- diamond cubic Si, substitutional Ga atom adjacent to C at an interstitial site, charge 0, C2v symmetry, local vibrational mode: the highest of 2: DFT-r2SCAN wave number within the harmonic approximation 948 1/cm, harmonic mode frequency ω (64-site supercell, Brillouin zone sampled at one point) 964 1/cm, vibrational frequency in the harmonic approximation with the defect's C labelled as ¹³C rather than ¹²C 917 1/cm
- a-SiO2 terminated by OH at an areal density of 4.1 nm⁻², band of the bend of OH bonded to Si (mixed with the Si-O stretch of OH bonded to Si; motion of the slab's own bonds; one mode per cell) at the reacting site before the step O-H* + SiMe3(OEt) → O-SiMe3* + EtOH, 1.5 nm² surface cell: DFT-PBEsol (remark: such values missed their lab check in r2SCAN+rVV10; one small patch, and a learned potential made the glass; less sure, as it couples to atoms that were held) wave number (harmonic) 852 1/cm